Q: What does DFT (PBEsol) give for LaAlSe2 (Pmn21)?
A: The formation energy is -1.36 eV per atom.

Task: estimate the vdW-DF-C09 result for Mg2La2Pd (I4/mmm) (remark: doubtful).
Answer: electronic DOS in a window of about ±0.2 eV centered on the Fermi energy 0.881 states/eV per atom

Task: estimate the DFT (LDA) result for Mg2TeS (Cm).
Answer: formation energy -1.17 eV per atom

Task: estimate the MS1 result for In$_{4}$PAs$_{2}$Sb (P-4m2).
Answer: formation energy -0.20 eV per atom